DFT results

Crystal, Space group, System, Functional, Remark, Result
Hg4ZnSe2Te3, "R3m, no. 160", -2% biaxial strain in the (11-20) plane, r²SCAN, without LO-TO splitting, highest phonon wavenumber at q = 0 (without LO–TO splitting) 185 cm^-1
ordered PbSe0.8Te0.2, "R3m, no. 160", -, HSE, -, E_f -0.41 eV atom⁻¹